| formula | symmetry | theory | C11 [GPa] | C12 [GPa] | C13 [GPa] | C33 [GPa] | C44 [GPa] | C14 [GPa] |
|---|---|---|---|---|---|---|---|---|
| rhombohedral Co₃Fe₅ | R3̄m | r2SCAN | 391 | 128 | 104 | 396 | 107 | -29.0 |